DFT results

Compound	Space group	System	measured	Method	Remark	Result
Na2HgSnSe4	#82	-	-	HSE06 hybrid DFT	-	calculated E_gap 1.95 eV
MgInGaHfO6	#146	-	-	DFT-LDA	-	directionally averaged hole effective mass (harmonic mean) 2.525 mₑ
LaPt2Al2	P4/mmm	on the lattice of LaPt2Zn2	-	PBEsol+SOC	-	mean density of states in a window of roughly ±0.2 eV centred on EF 0.594 states/eV per atom
Na4Br3Cl	#38	-	-	r2SCAN meta-GGA	doubtful: the cell and its end members may not have kept one structure	alloy formation enthalpy from the P42/mnm parent compounds NaBr and NaCl 1.946 meV per atom
Ca4N4SeS	C2	-	-	PET-MAD-S 1.6 (machine-learned potential)	-	transverse sound velocity vt of the polycrystalline aggregate 3.200 km s⁻¹; ΘD (elastic) 402.8 K
LaScIn2O6	#148	in the LaAlIn2O6 lattice	-	r2SCAN meta-GGA	-	εs 13.2
Cs2SnCl2I2	#139	+1.6% (100) biaxial strain, out-of-plane dimension fixed	unstrained Cs2SnCl2I2 (I4/mmm): band gap = 2.62 eV	r2SCAN+rVV10	-	calculated lowest direct bandgap 1.832 eV
W5NbAl2	#115	-	-	PET-OMAD-S (machine-learned potential)	-	lowest ω_opt(Γ) (< 0 if imaginary) 107.1 cm-1